| Crystal | Space group | Case | Functional | Remark | Result |
|---|---|---|---|---|---|
| WBSe2S | No. 160 | interstitial H | r²SCAN+rVV10, against HSE06's band edges | - | defect's donor level, below the conduction-band bottom 0.59 eV; defect's acceptor level, above the valence-band top 1.31 eV; defect's deepest level, from the nearer band edge 0.59 eV; formation energy of interstitial H⁺ at the valence-band top 0.69 eV |
| HoZnPO | P4/nmm | interstitial H | r²SCAN, against HSE06's band edges | 4f levels left out | defect's donor level, below the conduction-band bottom 0.97 eV; defect's deepest level, from the nearer band edge 0.97 eV; defect's acceptor level, above the valence-band top 1.02 eV |
| NaAgMgSnO4 | No. 14 | Pd-on-Ag substitution | r²SCAN+rVV10, against HSE06's band edges | - | defect's donor level, below the conduction-band bottom 1.93 eV; defect's acceptor level, above the valence-band top 1.97 eV; defect's deepest level, from the nearer band edge 0.87 eV; peak energy of the acceptor's emission 1.65 eV; defect's classical barrier to capture 2.48 eV |
| Zn3Ta2O8 | No. 15 | interstitial Au | r²SCAN, against HSE06's band edges | - | defect's donor level, below the conduction-band bottom 1.58 eV; defect's deepest level, from the nearer band edge 1.58 eV; defect's acceptor level, above the valence-band top 3.87 eV |